First-principles data

In the lab, CuSCN (phase not stated) shows a density of 2843 kg/m³ (298 K).
Task: estimate the r²SCAN result for β-copper(I) thiocyanate [P6₃mc, #186].
Answer: density 2.98 g/cm³, energy above competing phases 286 meV/atom and cohesive energy 4.68 eV/atom

Task: estimate the r²SCAN result for P2 Si1 W3 [Amm2, #38] (wavelength: 633, thickness: 10).
Answer: chroma C* 6, share of sunlight that a flat surface absorbs 50 %, transmittance of daylight through a film 10 nm thick 30 %, width of the hyperbolic range of photon energy 0.00 eV and contrast of the reflectance between polarisations at 633 nm 9 points

Task: estimate the r²SCAN, static, by perturbation theory result for Rb2LiVO4 [Cc].
Answer: powder's static d 2.50 pm/V and static d for like polarisations in the best direction 3.80 pm/V

Q: What does r²SCAN+rVV10 give for F4 Mg1 Na2 [Pbam, #55]?
A: The static dielectric constant is 5.4.